hexagonal Ca1 Cu1 P1 [P63/mmc, #194], substitutional germanium on the phosphorus site (GeP), 25% Ge | DFT (PBEsol) | average DOS within approximately ±0.4 eV of the Fermi level 0.199 states/eV per atom
tetragonal Ag2 Cu1 Sb1 Se4 [I-42m, #121], substitutional magnesium on the silver site (MgAg), 1 in 8 | HSE06 hybrid DFT | average DOS within approximately ±0.4 eV of the Fermi level 0.171 states/eV per atom
tetragonal Ga1 Sc5 Te4 [I4/m, #87], neutral tellurium vacancy defect (VTe), 30-atom cell | HISS | average DOS within approximately ±0.4 eV of the Fermi level 0.405 states/eV per atom
rhombohedral Al1 Pt1 Sr2 [R3m, #160], neutral platinum vacancy defect (VPt), 28-atom cell | HSE06 hybrid DFT | average DOS within approximately ±0.4 eV of the Fermi level 0.687 states/eV per atom
tetragonal Ge2 Ni3 Pt1 [P4mm, #99] | HSE06 hybrid DFT | average DOS within approximately ±0.4 eV of the Fermi level 0.169 states/eV per atom | isotropic shear modulus μ (Hill approximation) 52.54 GPa | polycrystalline Young's modulus (Hill) 144.6 GPa | single-crystal elastic constant C11 236.5 GPa | single-crystal elastic constant C12 179.9 GPa | single-crystal elastic constant C13 145.6 GPa
monoclinic ordered Zr0.5Ti0.5Se2 [P2/m, #10], substitutional bismuth on the selenium site (BiSe) (next to 2 Ti and 1 Zr), 25% Bi | HSE06+D3(BJ) | average DOS within approximately ±0.4 eV of the Fermi level 0.384 states/eV per atom
Au4InBiSb2 [I4/mmm], Pb substituting for Bi, 1 in 4 | DFT (PBEsol) | average DOS within approximately ±0.4 eV of the Fermi level 0.443 states/eV per atom
tetragonal Cr1 Nb1 Ni14 [P4/mmm, #123], substitutional zinc on the nickel site (ZnNi) (site 1 of 5), 1 in 28 | DFT (PBEsol) | average DOS within approximately ±0.4 eV of the Fermi level 1.379 states/eV per atom | spin polarization around the Fermi energy -9.43 % | maximum atom-resolved spin moment 1.021 Bohr magnetons
hexagonal Sb2Te [P-3m1], Ag substituting for Sb (site 3 of 3), 16.7% Ag | HSE06 hybrid DFT | average DOS within approximately ±0.4 eV of the Fermi level 0.435 states/eV per atom
spinel Mg2VO4 | DFT (PBEsol) | average DOS within approximately ±0.4 eV of the Fermi level 0.370 states/eV per atom | spin polarization around the Fermi energy 99.85 % | maximum atom-resolved spin moment 0.807 Bohr magnetons
hexagonal C2 Ta1 Ti3 [P63/mmc, #194], neutral titanium antisite on the tantalum site (TiTa), 48-atom cell | DFT (PBEsol) | average DOS within approximately ±0.4 eV of the Fermi level 0.603 states/eV per atom
tetragonal Al8 Fe3 La4 Ni4 Ru1 [I-42m, #121] | DFT (PBEsol) | average DOS within approximately ±0.4 eV of the Fermi level 0.910 states/eV per atom | spin polarization around the Fermi energy -24.80 % | maximum atom-resolved spin moment 1.189 Bohr magnetons
Fe3Pt2Ni3 [P4mm] | r2SCAN meta-GGA | average DOS within approximately ±0.4 eV of the Fermi level 0.698 states/eV per atom | spin polarization around the Fermi energy -60.80 % | maximum atom-resolved spin moment 3.260 Bohr magnetons
orthorhombic Ge1 Ir1 Sr2 [Amm2, #38], neutral strontium vacancy defect (VSr) (next to 4 Ge and 3 Ir), 32-atom cell | HSE06 hybrid DFT | average DOS within approximately ±0.4 eV of the Fermi level 0.432 states/eV per atom
La2Rh3Zn [R-3m], Cu substituting for Zn, 1 in 4 | optB88-vdW | average DOS within approximately ±0.4 eV of the Fermi level 0.499 states/eV per atom
cubic Ba1 O12 W4 [Im-3m, #229], neutral oxygen self-interstitial (O(i)), 34-atom cell | DFT (PBEsol) | average DOS within approximately ±0.4 eV of the Fermi level 0.361 states/eV per atom
rhombohedral Au1 La2 Rh3 [R-3m, #166], neutral rhodium antisite on the lanthanum site (RhLa), 24-atom cell | DFT (PBEsol) | average DOS within approximately ±0.4 eV of the Fermi level 0.720 states/eV per atom
USi3 [Pm-3m], Y substituting for U, 1 in 8 | HSE06 hybrid DFT | average DOS within approximately ±0.4 eV of the Fermi level 0.468 states/eV per atom
cubic In1 Nb15 [Pm-3m, #221] | r2SCAN meta-GGA | average DOS within approximately ±0.4 eV of the Fermi level 1.050 states/eV per atom
tetragonal Au2 Pd9 Zr1 [P4/mmm, #123], substitutional silver on the gold site (AgAu), 1 in 4 | r2SCAN meta-GGA | average DOS within approximately ±0.4 eV of the Fermi level 0.786 states/eV per atom
orthorhombic Al3 Au2 Hf2 Rh1 Zr1 [Amm2, #38], substitutional scandium on the zirconium site (ScZr), 1 in 4 | r2SCAN meta-GGA | average DOS within approximately ±0.4 eV of the Fermi level 0.498 states/eV per atom
cubic Hf2 Ir1 Mn1 [Fm-3m, #225], substitutional cobalt on the iridium site (CoIr), 1 in 8 | r2SCAN meta-GGA | average DOS within approximately ±0.4 eV of the Fermi level 0.258 states/eV per atom | spin polarization around the Fermi energy 21.86 % | net spin magnetization integrated over the cell 1.248 Bohr magnetons | maximum atom-resolved spin moment 1.402 Bohr magnetons
monoclinic Co1 Fe1 Mn4 [P21/m, #11] | DFT (PBEsol) (remark: doubtful) | average DOS within approximately ±0.4 eV of the Fermi level 1.228 states/eV per atom | spin polarization around the Fermi energy 9.36 % | maximum atom-resolved spin moment 1.496 Bohr magnetons
NiIn2Te4 [I-4] | AM05 | average DOS within approximately ±0.4 eV of the Fermi level 0.737 states/eV per atom